Calculated properties

Task: estimate the DFT code (r2SCAN, Freysoldt) result for four-coordinate Cl adjacent to Ti in Y2O3 (Δμ(O) = −4 eV).
Answer: E_opt of the first trapped electron 2.62 eV and binding energy Eb 0.513 eV

Q: What does VASP (PBEsol, Makov-Payne) give for threefold-coordinated oxygen vacancy adjacent to Ti in HfO2 at Δμ(O) = −3 eV?
A: The E_opt of the first trapped electron is 2.40 eV and the binding energy Eb is 0.485 eV.

Task: estimate the VASP (PBEsol, Makov-Payne) result for three-coordinate fluorine with a neighboring germanium atom in ZrO2 at a relative chemical potential Δμ(O) of −3 eV.
Answer: E_opt of the first trapped electron 2.36 eV and binding energy Eb 0.0953 eV